Q: What does r²SCAN+U+rVV10 give for K<sub>2</sub>InCrBr<sub>6</sub> (space group P2<sub>1</sub>/c)?
A: The In quadrupolar coupling magnitude is 25.1 MHz, the highest-frequency In NQR line is 4.15 MHz, the V<sub>zz</sub>(Cr) is -0.41 ×10²¹ V/m², the EFG asymmetry parameter η at the Cr site is 0.45, the Cr quadrupolar coupling magnitude is 1.49 MHz and the highest-frequency Cr NQR line is 0.768 MHz.

Task: estimate the DFT (r2SCAN) result for Ta<sub>2</sub>Nb<sub>5</sub>Ga (space group I4/mmm).
Answer: Ga quadrupolar coupling magnitude 4.92 MHz and highest-frequency Ga NQR line 2.46 MHz

Task: estimate the DFT (r2SCAN) result for Sr<sub>2</sub>Rh<sub>4</sub>ZnSb<sub>3</sub> (space group P-4m2).
Answer: Zn quadrupolar coupling magnitude 6.38 MHz and highest-frequency Zn NQR line 1.91 MHz

Q: What does r²SCAN+rVV10 give for KH2SCl (space group Pmma)?
A: The H quadrupolar coupling magnitude is 0.132 MHz, the highest-frequency H NQR line is 0.104 MHz, the V<sub>zz</sub>(S) is -20.1 ×10²¹ V/m², the EFG asymmetry parameter η at the S site is 0.67, the S quadrupolar coupling magnitude is 33.8 MHz and the highest-frequency S NQR line is 18.1 MHz.

Task: estimate the DFT (r2SCAN) result for ScCo4Ge2 (space group P42/mnm).
Answer: Co quadrupolar coupling magnitude 20.2 MHz, highest-frequency Co NQR line 4.29 MHz, V<sub>zz</sub>(Ge) -4.19 ×10²¹ V/m², EFG asymmetry parameter η at the Ge site 0.02, Ge quadrupolar coupling magnitude 19.9 MHz and highest-frequency Ge NQR line 3.31 MHz

Q: What does r²SCAN+rVV10 give for LiSb<sub>2</sub>F<sub>7</sub> (space group Pnma)?
A: The Sb quadrupolar coupling magnitude is 473 MHz and the highest-frequency Sb NQR line is 142 MHz.

Q: What does DFT (r2SCAN) give for LaTaO4 (space group P21/c)?
A: The Ta quadrupolar coupling magnitude is 2666 MHz and the highest-frequency Ta NQR line is 570 MHz.

Q: What does DFT (r2SCAN) give for La<sub>2</sub>BiNF (space group I-4m2)?
A: The Bi quadrupolar coupling magnitude is 770 MHz, the highest-frequency Bi NQR line is 128 MHz, the V<sub>zz</sub>(N) is 0.00 ×10²¹ V/m², the V<sub>zz</sub>(F) is 1.56 ×10²¹ V/m² and the EFG asymmetry parameter η at the F site is 0.00.

Task: estimate the DFT (r2SCAN) result for BaPdZnGe<sub>2</sub> (space group I-4m2).
Answer: Pd quadrupolar coupling magnitude 10.2 MHz, highest-frequency Pd NQR line 3.07 MHz, V<sub>zz</sub>(Zn) -0.46 ×10²¹ V/m², EFG asymmetry parameter η at the Zn site 0.00, Zn quadrupolar coupling magnitude 1.36 MHz and highest-frequency Zn NQR line 0.409 MHz

Task: estimate the DFT (r2SCAN) result for ScCrP (space group P-62m).
Answer: Cr quadrupolar coupling magnitude 7.38 MHz and highest-frequency Cr NQR line 3.92 MHz

Q: What does DFT (r2SCAN) give for CuAs (space group P63/mmc)?
A: The As quadrupolar coupling magnitude is 45.3 MHz and the highest-frequency As NQR line is 22.7 MHz.

Q: What does DFT (r2SCAN) give for Sr<sub>2</sub>CuRhO<sub>6</sub> (space group I4/m)?
A: The Cu quadrupolar coupling magnitude is 24.7 MHz, the highest-frequency Cu NQR line is 12.3 MHz, the V<sub>zz</sub>(Rh) is 5.30 ×10²¹ V/m² and the EFG asymmetry parameter η at the Rh site is 0.00.

Task: estimate the DFT (r2SCAN) result for Hf<sub>4</sub>In<sub>2</sub>BN (space group P-3m1).
Answer: B quadrupolar coupling magnitude 0.288 MHz, highest-frequency B NQR line 0.144 MHz, V<sub>zz</sub>(N) -0.82 ×10²¹ V/m², EFG asymmetry parameter η at the N site 0.00, N quadrupolar coupling magnitude 0.407 MHz and highest-frequency N NQR line 0.305 MHz

Task: estimate the r²SCAN+U result for KBaPuBr<sub>6</sub> (space group P4<sub>2</sub>nm).
Answer: Ba quadrupolar coupling magnitude 17.4 MHz and highest-frequency Ba NQR line 9.15 MHz

Task: estimate the DFT (r2SCAN) result for Sr<sub>2</sub>Pd<sub>4</sub>Zn<sub>3</sub>In (space group P-4m2).
Answer: In quadrupolar coupling magnitude 48.4 MHz and highest-frequency In NQR line 8.07 MHz

Task: estimate the r²SCAN+rVV10 result for C<sub>6</sub>H<sub>16</sub>GaNO (space group P2<sub>1</sub>).
Answer: Ga quadrupolar coupling magnitude 65.1 MHz, highest-frequency Ga NQR line 36.3 MHz, V<sub>zz</sub>(O) 15.7 ×10²¹ V/m², EFG asymmetry parameter η at the O site 0.55, O quadrupolar coupling magnitude 9.70 MHz and highest-frequency O NQR line 2.76 MHz